{"compound": "amorphous Si3N4 with 4.3 NH2 and 4.3 NH per nm²", "system": "reaction N-H* + Ru(EtCp)2 → N-Ru(EtCp)* + EtCpH (Ru(EtCp)2 = bis(ethylcyclopentadienyl)ruthenium) at a full inhibitor layer of benzotriazole (bound by benzotriazole + NH2* → C6H4N3* + NH3; 3.4 per nm²), less one molecule per cell,, 1.16 nm² cell, gas at 10 Pa", "method": "transition-state theory on r2SCAN+rVV10", "remark": "not checked against measurements; its edge-sharing tetrahedra may be unusually reactive; one patch of a glass that a learned potential made; the slab has a lower form; with estimated vibrations", "log10 of the rate constant of desorption of the gaseous product in s⁻¹ (250 °C)": 11.0, "log10 of the reaction probability per collision (250 °C)": -23.7}
{"compound": "Si(100)-(2×1), with one NH2 and one H on each dimer, and every NH2 on the same side of the row", "system": "band of the scissor of NH2 bonded to Hf and Si (one mode per cell) at the reacting site after the step N-H* + HfCl4 → N-HfCl3* + HCl, 1.2 nm² cell", "method": "GGA-PBEsol", "remark": "not checked against measurements; the product may have lower forms", "infrared intensity (per cell, field normal to the surface) [km/mol]": 1.3}
{"compound": "gas-phase reaction Zn(OtBu)2 + H2S → Zn(OtBu)(SH) + tBuOH", "method": "r2SCAN-D4//PBE0-D3(BJ)", "remark": "not checked against measurements; the reactants first form a complex; the barrier from the reactants' complex may be much higher", "activation enthalpy at 298 K (one step, from separated reactants) [kJ/mol]": -28.5}
{"compound": "antipolar o-ZrO2 (Pbca) with 3.12% Ca cation substitution compensated by 1.56% vacancies on the O sublattice", "system": "coherent with the (001) plane of the polar phase at +2% biaxial strain, in its own most stable orientation, one SQS supercell (Zr31CaO63)", "method": "DFT-LDA", "remark": "not checked against measurements", "energy relative to the polar Pca21 film [meV per formula unit]": -23.8}
{"compound": "Al3Ni2Lu", "space_group": "P6/mmm", "system": "r2SCAN-optimized geometry", "method": "r2SCAN + SOC + Boltzmann transport with a constant mean free path", "remark": "not checked against measurements", "transverse orbital magnetoresistance Δρ/ρ (averaged over three axes, with field times mean free path at 100 T nm) [%]": 5.1, "transverse orbital magnetoresistance Δρ/ρ (averaged over three axes, with field times mean free path at 1000 T nm) [%]": 94, "longitudinal orbital magnetoresistance Δρ/ρ (averaged over three axes, with field times mean free path at 100 T nm) [%]": 2.2, "longitudinal orbital magnetoresistance Δρ/ρ (averaged over three axes, with field times mean free path at 1000 T nm) [%]": 29}
{"compound": "the gas-phase dissociative electron attachment e⁻ + GeMe3(SiMe3) → GeMe3⁻ + SiMe3", "method": "ωB97M-V//ωB97X-D3(BJ)", "remark": "not checked against measurements", "thermochemical threshold energy at 0 K [eV]": 2.06}
{"compound": "SiCl3OCH(CH2N(CH3)2)(CH3) adsorbed on the mixed Ni/Si-terminated NiSi(111) surface", "method": "rev-vdW-DF2", "remark": "this method missed its lab check", "adsorption energy (negative if bound) [eV]": -1.49, "formation energy (against CH4(g), NH3(g), H2O(g), SiH4(g), HCl(g) and H2(g)) [eV]": -0.32}
{"compound": "N vacancy near the interface of Si3N4 deposited on the polar faces of GaN", "system": "depth 3.3 Å in GaN, interface 2 = N-polar (000-1) GaN meeting Si3N4, 4 Ga nearest neighbours", "method": "HISS", "remark": "one site in one model; the same calculation in HSE06 missed its lab check", "effective correlation energy U (charge +2) [eV]": -0.02, "effective correlation energy U (charge +1) [eV]": 2.36, "effective correlation energy U (charge 0) [eV]": 0.08}
{"compound": "the reaction Ti(NH3)Br2* → TiBr2* + NH3* on N/Ti-terminated TiN(100)", "method": "harmonic transition-state theory on rev-vdW-DF2", "remark": "this method missed its lab check on barriers", "log10 of the forward rate constant in s⁻¹ (200 °C)": 10.3, "log10 of the forward rate constant in s⁻¹ (300 °C)": 10.7, "log10 of the forward rate constant in s⁻¹ (400 °C)": 10.9, "log10 of the backward rate constant in s⁻¹ (300 °C, per site at unit coverages)": 10.7}
{"compound": "α-quartz SiO2", "space_group": "P3221", "system": "Cu_i-N_O associate, charge +1, spin 1/2, about C1 symmetry, nucleus: O with 2 Si at 1.63 to 1.67 Å and 1 Cu at 2.31 Å, 2.31 Å from the atom with the most spin", "method": "HSE06 hybrid DFT", "principal ¹⁷O hyperfine value (smallest in size) [MHz]": -19.9, "principal ¹⁷O hyperfine value (middle in size) [MHz]": -20.2, "principal ¹⁷O hyperfine value (largest in size) [MHz]": -42.9, "core-polarization part of the isotropic ¹⁷O hyperfine coupling [MHz]": 5.50}
{"compound": "the reaction CH2OH* → CH2* + OH* on Si-terminated NiSi2(111)", "method": "harmonic transition-state theory on r2SCAN+rVV10//rev-vdW-DF2", "remark": "the same calculation in rev-vdW-DF2 missed its lab check on barriers", "log10 of the forward rate constant in s⁻¹ (200 °C)": 3.5, "log10 of the forward rate constant in s⁻¹ (300 °C)": 5.0, "log10 of the forward rate constant in s⁻¹ (400 °C)": 6.2, "log10 of the backward rate constant in s⁻¹ (300 °C, per site at unit coverages)": -4.2}
{"compound": "Mo", "space_group": "Im-3m", "system": "free-standing 1.1 nm thick (100) film, 7 atomic layers, 300 K, current along [001]", "method": "PBEsol on rescaled r2SCAN geometries", "remark": "not checked against measurements; functionals differ widely on its moments", "ballistic conductance per width [G₀/nm]": 15.8, "ballistic conductance per cross-sectional area [×10¹⁵ S/m²]": 1.12, "ratio to the bulk's ballistic conductance per area": 0.854, "ratio to the bulk's conductivity (at the same constant relaxation time)": 0.460}